DFT results

compound; space group; case; theory; remark; result
monoclinic HfO2 (hafnium oxide); #14; baddeleyite structure, axes a < b < c, β = 100°, in hydrostatic tension; DFT-r2SCAN; past the peak, where the crystal may have given way; hydrostatic tensile stress at a mean linear strain of 3.2% 12.7 GPa
conversion of adsorbed MoHI3 and adsorbed hydrogen into adsorbed MoI3 and adsorbed H2 on Mo(110); -; -; r2SCAN+rVV10//rev-vdW-DF2; "this method puts whole depositions too far uphill; a bond is so stretched that an adsorbate may be little more than its pieces"; ΔrE for separately adsorbed species 0.98 eV
W (110), bare; -; "Mo(CO)6 adsorbed on a full inhibitor layer of 2,2,6,6-tetramethyl-3,5-heptanedione (enol) (bound by Hthd → C11H19O2* + ½ H2; 1.3 per nm²), 1.48 nm² cell"; transition-state theory on r2SCAN+rVV10; "not checked against measurements; it binds more strongly between the inhibitors; its electronic state is in doubt; with estimated vibrations"; "Arrhenius desorption activation energy of the intact molecule at 250 °C 0.42 eV; log10(A_des / s⁻¹) for molecular desorption at 250 °C 16.4; log10 of the molecular desorption rate constant in s⁻¹ at 150 °C 11.4; log10 of the molecular desorption rate constant in s⁻¹ at 250 °C 12.4; log10 of the molecular desorption rate constant in s⁻¹ at 350 °C 13.0"
Si–O cleavage by H3PO4 at SiF2-O in the SiF2O(SiH2O)2 ring (strained-SiO2 cluster model, aqueous); -; 3 further explicit waters, etchant at 1 mol/L, associative path; PBE0-D3(BJ)/SMD//B3LYP-D4; this method missed its lab check; "ΔG of the reactant complex vs. separated reactants (25 °C) 27.4 kJ/mol; G_rel of the 1st intermediate (adduct, T = 25 °C, referenced to separated reactants) 35.3 kJ/mol; relative free energy of the second transition structure (H transfer) at 25 °C, with the sum of the isolated reactants set to zero 40.7 kJ/mol; free energy of intermediate 2 (an adduct) with respect to the isolated reactants at 25 °C 42.9 kJ/mol; ΔG(separated reactants → Si-O cleavage TS3) at 25 °C 46.9 kJ/mol; product-complex free energy at 25 °C, referenced to the free reactants 4.3 kJ/mol"
ferroelectric lithium tantalate; -; La_Li; DD-RSH-CAM; -; "zero-phonon line energy E_ZPL for capture of a hole by the defect with charge +1 5.88 eV; Franck-Condon shift dFC for capture of a hole by a center of charge +1 0.86 eV; ⟨ħω⟩ (h⁺ capture, initial q = +1) 87 meV; lower bound on the Huang–Rhys factor S for hole capture in charge state +1 9.9; crossing-point barrier for nonradiative multiphonon hole capture by the center in charge state +1 7.30 eV; emission maximum assuming radiative hole capture by a center of charge +1 5.02 eV"
an O vacancy near the interface of amorphous ZrO2 on amorphous Al2O3; -; 1.7 Å into the amorphous ZrO2 from interface 2, at a site bonded to 1 Al + 2 Zr, Fermi level at the VBM of amorphous ZrO2, against O2 molecules; HISS; "one site in one model; not checked against measurements"; formation energy of the defect with charge q = 0 7.13 eV
amorphous In-Ga-Zn oxide (In:Ga:Zn = 3:1:1); -; "O atom (bonded to 2 Ga and 1 Zn; 2.58 Å from the defect) at an O vacancy holding one H (charge +1; as H on metal; the missing O was bonded to 2 In and 1 Ga; nearest metals Ga at 1.6 Å, In at 2.2 Å, In at 2.6 Å, In at 3.2 Å and In at 3.6 Å)"; LAK on r2SCAN geometries; "such values missed their lab check; a learned potential made the glass"; ¹⁷O quadrupolar coupling constant C_Q -4.06 MHz
unsaturated bond on a C atom bonded to three Si atoms, close to the interface of SiO2 on the polar faces of 4H-SiC, model 3; -; 0.7 Å into the 4H-SiC from interface 2, the C face, (000-1), of 4H-SiC against SiO2, total charge 0, reaction: C• + H2 → C-H + H; HSE06 + transition-state theory with a kT/h prefactor; "one path at one site in one model; this method missed its lab check"; "log10 of the ZPE-corrected forward rate constant in s⁻¹ at 125 °C 10.6; log10 of the ZPE-corrected forward rate constant in s⁻¹ at 400 °C 11.8; decadic logarithm of the ZPVE-corrected rate constant of the reverse reaction in s⁻¹ at 125 °C 10.9; decadic logarithm of the ZPVE-corrected rate constant of the reverse reaction in s⁻¹ at 400 °C 11.9"
4H-SiC; P63mc; C on Si's site next to interstitial H, on the hexagonal site of Si, net spin 0 μB at charge +1 and 1 μB at charge 0, in a metastable form at charge +1; HISS; such barriers missed their lab check, and real ones can be far lower; "classical barrier for electron capture at charge state +1 (configuration-coordinate diagram) 2.40 eV; Marcus electron-capture barrier, q = +1 1.85 eV; classical thermal barrier for hole capture from the 1D configuration-coordinate model, starting charge state 0 1.04 eV; Marcus hole-capture barrier, q = 0 1.04 eV"
one Au atom on free-standing monolayer h-BN with a four-atom hole (one N and its three neighbours) whose 6 rim atoms each carry one H; -; at the transition state for passing through; r2SCAN+rVV10; -; "perpendicular distance from the mid-plane of the sheet 0.00 angstrom; net Bader charge of Au -0.10 e; site-projected moment of Au (Hirshfeld scheme) 0.53 μ_B; total magnetization 1 μ_B; shortest Au–H distance d_min 2.14 angstrom; shortest Au–N distance d_min 2.54 angstrom"
Ni_2 on single-layer WS2; -; lowest form found, unreacted with the surface; r2SCAN+rVV10; this method missed its lab check; "cluster binding energy per atom vs. separated adatoms on the surface (positive = bound) 0.04 eV; energy cost of splitting off one atom as an isolated adatom 0.09 eV; formation energy per atom relative to the bulk metal 1.81 eV; per-atom atomisation energy of the adsorbed cluster into gas-phase atoms, leaving the clean slab 3.03 eV"
gas-phase reaction Zn(MeCp)2 → Zn(MeCp) + MeCp; -; -; CCSD(T)//PBE0-D3(BJ); not checked against measurements; BDE at 298 K 258.7 kJ/mol
SiH3SiHSiH3 adsorbed on the Si-terminated TiSi(210) surface (b < c < a); -; -; rev-vdW-DF2; this method missed its lab check; formation energy relative to SiH4(g) and H2(g) -2.16 eV
P42/nmc-phase Hf0.5Zr0.5O2 whose cation sites are 12.5% B and whose O sites are 3.12% vacant, the vacancies compensating the dopant; -; stress-free, one quasi-random Hf14Zr14B4O62 cell; r2SCAN+rVV10; "this method missed its lab check; the tetragonal cell is distorted, and is tetragonal only on average"; energy difference from the polar Pca2_1 phase, E − E(Pca2_1) 68.4 meV per formula unit
alpha-cristobalite SiO2 (101) surface carrying 4.9 × 10¹⁴ single silanols/cm²; -; "band of the Mo-Cl stretch of Cl bonded to Mo (mixed with the skeletal bend at Mo bonded to three Cl and two O; one mode per cell) at the reacting site after the step O-MoCl4* + H2O → O-MoCl3(OH)* + HCl (earlier: MoCl5 binds at O-H and loses Cl as HCl), 1.6 nm² cell"; r2SCAN+rVV10; the product may have lower forms; "average length of the stretching bonds 2.264 angstrom; Cartesian interatomic force constant along the bond 14.2 eV/Å²"
wurtzite zinc oxide; #186; C_O, charge 0, spin 1, about C1 symmetry, nucleus: Zn with 3 O at 1.96 to 2.00 Å and 1 C at 2.01 Å, 2.01 Å from the atom with the most spin; PBEsol on HSE06 geometries; -; "CQ(⁶⁷Zn) 5.68 MHz; Voronoi spin population of the atom 0.088 electrons"